Computed values

Task: estimate the vdW-DF3-opt2 result for a substitutional phosphorus impurity at the carbon site (P_{C}) in MgLa2CoC (magnesium lanthanum cobalt carbide) [P4/mmm] (1 in 6).
Answer: average DOS within approximately ±0.4 eV of the Fermi level 0.732 states/eV per atom

Q: What does DFT-r2SCAN give for intermetallic Ti2Rh [I4/mmm]?
A: The average DOS within approximately ±0.4 eV of the Fermi level is 0.558 states/eV per atom.

Task: estimate the DFT-PBEsol result for intermetallic Sc4Ir2In [R-3m].
Answer: average DOS within approximately ±0.4 eV of the Fermi level 0.609 states/eV per atom

Q: What does DFT-r2SCAN give for a neutral Ti-on-Pd antisite (site 2 of 4) in YTi2Pd9 [P4/mmm] (24-atom cell)?
A: The average DOS within approximately ±0.4 eV of the Fermi level is 0.515 states/eV per atom.

Q: What does DFT-PBEsol give for PoS2 [Fm-3m]?
A: The average DOS within approximately ±0.4 eV of the Fermi level is 0.291 states/eV per atom.

Q: What does OFR2 give for SrCdNi6O8 (strontium cadmium nickel oxide) [Pm-3]?
A: The average DOS within approximately ±0.4 eV of the Fermi level is 0.381 states/eV per atom and the mixing enthalpy with respect to Pm-3n CdNi3O4 and Pm-3n SrNi3O4 is -7.494 meV per atom.

Q: What does DFT (LDA) give for HfMo11Ge4 (hafnium molybdenum germanide) [Cc] (far pair)?
A: The average DOS within approximately ±0.4 eV of the Fermi level is 0.487 states/eV per atom.

Q: What does DFT-r2SCAN give for a substitutional copper impurity at the cobalt site (Cu_{Co}) (site 2 of 3) in Y2FeCo3Si4 (yttrium iron cobalt silicide) [P-4m2] (1 in 12)?
A: The average DOS within approximately ±0.4 eV of the Fermi level is 0.540 states/eV per atom.